Calculated properties

Compound	Symmetry	Functional	Remark	Formation energy from the elements [eV per atom]
ZnPbSe2	R-3m, rhombohedral	LDA	doubtful: it includes the strain energy of another functional's geometry	-0.4
WZrSe4	Pmn21	LAK	doubtful: it includes the strain energy of another functional's geometry	-0.7
Ru3LiS6	P-3m1, trigonal	PBE+D3(BJ)	-	-0.5
Bi2Cd3S2Cl8	C2/m, monoclinic	PBE+D3	doubtful: it includes the strain energy of another functional's geometry	-1.0
MnRuCo2Si2	P-3m1	PBE	-	-0.5
SnCO4	C2, monoclinic	PBE	-	-1.3
Pb3NiTe4	R3m	LDA	-	0.0
NbMnLiO4	Imma, orthorhombic	r2SCAN	not the ground state; doubtful: it includes the strain energy of another functional's geometry	-2.3